Crystal & Symmetry & Case & Theory & Remark & Result \\
\hline
rhombohedral Ni$_5$Sn intermetallic & R32 & nickel-site cobalt (next to 9 Ni and 3 Sn), 1-in-20 replacement & PBEsol & - & spin polarisation of the electronic states near the Fermi level -19.50 %; cell spin magnetic moment 3.788 μ_B; max. atomic spin moment m$_s$ 1.301 μ_B \\
monoclinic TiPt$_3$TeSe$_7$ & Cm & ultrathin sheet, 2 monolayers & HSEsol & doubtful & ionization potential 5.79 eV \\
rhombohedral calcium iridium silicide Ca$_2$Ir$_3$Si & R$\bar{3}$m & neutral hydrogen interstitial, 24-atom host supercell & BLYP & - & density of states N(E) averaged over approximately E$_F$ ± 0.4 eV 0.565 states/eV per atom \\
CoCu2 & I4/mmm & (001) surface, 11.0 Å film & MEAM (force field) & - & specific surface energy 1.39 J/m^2 \\